According to r2SCAN+SOC, a neutral missing molybdenum atom (site 1 of 2) in TaW$_3$Mo$_2$N$_6$ [Cm] (pure-element reservoirs, 36-atom supercell) (remark: doubtful: it includes the strain energy of another functional's geometry) has a formation energy of -2.20 eV.

According to r2SCAN+rVV10, a neutral missing iridium atom in Ti$_2$FeIr [Fm$\bar{3}$m] (pure-element reservoirs, 32-atom supercell) (remark: doubtful: it includes the strain energy of another functional's geometry) has a formation energy of 3.60 eV.

At the MACE-MPA-0 (machine-learned potential) level, a neutral Al vacancy (next to 1 As and 3 Sb) in In4Al3As4Sb3 [R3m] (42-atom cell, from the pure elements) shows a formation energy of 1.98 eV.

At the DFT-HSE06 level, a neutral palladium-on-bismuth antisite defect in Pd$_5$BiSe [P4/mmm] (pure-element reservoirs, 28-atom supercell) (remark: doubtful: it includes the strain energy of another functional's geometry) shows a formation energy of 1.33 eV.

According to r2SCAN+SOC, a neutral Mg vacancy (next to 2 Hf and 10 Mg) in CaMg14Hf [P-6m2] (32-atom cell, from the pure elements) (remark: doubtful: it includes the strain energy of another functional's geometry) has a formation energy of 1.54 eV.

According to PET-OMAD-S (machine-learned potential), a neutral missing nitrogen atom in NbMo$_3$C$_2$N$_2$ [P$\bar{6}$m2] (pure-element reservoirs, 32-atom supercell) has a formation energy of 2.75 eV.

At the r2SCAN+SOC level, a neutral Hg vacancy in Pd5HgSe [P4/mmm] (28-atom cell, from the pure elements) shows a formation energy of 2.31 eV.

At the SevenNet-0 (machine-learned potential) level, a neutral Sb vacancy (site 2 of 2) in Ga3PSb2 [R3] (24-atom cell, from the pure elements) shows a formation energy of 1.27 eV.

At the SOGGA level, a neutral missing indium atom (site 3 of 3) in Au$_4$In$_7$Bi [P$\bar{4}$3m] (pure-element reservoirs, 24-atom supercell) shows a formation energy of 1.27 eV.

At the SCAN+rVV10 level, a neutral missing tantalum atom in TaNb$_2$Rh$_3$ [P4/mmm] (pure-element reservoirs, 24-atom supercell) (remark: doubtful: it includes the strain energy of another functional's geometry) shows a formation energy of 2.34 eV.

At the r2SCAN+D3(BJ)-ATM level, a neutral native scandium interstitial in Sc$_3$RuGa$_3$Ge$_2$ [P31m] (pure-element reservoirs, 54-atom supercell) shows a formation energy of 2.92 eV.

At the r2SCAN+D3(BJ) level, a neutral H vacancy in TaSe2H [R3m] (28-atom cell, from the pure elements) shows a formation energy of 0.50 eV.